Calculated properties

BiGd6O12 (R-3), neutral O vacancy (next to 1 Bi), 38 atoms per supercell / DFT-r2SCAN / DOS near E_F (about ±0.4 eV) 0.004 states/eV per atom / net spin magnetization integrated over the cell 84 μB / maximum site-projected spin moment 6.919 μB
Co2Pt2Rh3 (Cm) / BEEF-vdW / DOS near E_F (about ±0.4 eV) 1.406 states/eV per atom / spin polarisation near the Fermi level -14.30 % / maximum site-projected spin moment 1.870 μB
NiPb3Y5 (P6_3/mcm), Au incorporated on the Ni sublattice, on 1 of 4 sublattice sites / DFT-HSE06 / DOS near E_F (about ±0.4 eV) 0.542 states/eV per atom
Al2Cu5V (Pmmm), neutral Cu vacancy (next to 4 Al, 2 Cu and 2 V), 32 atoms per supercell / DFT (LDA) / DOS near E_F (about ±0.4 eV) 0.458 states/eV per atom / net spin magnetization integrated over the cell 0.000 μB / maximum site-projected spin moment 1.530 μB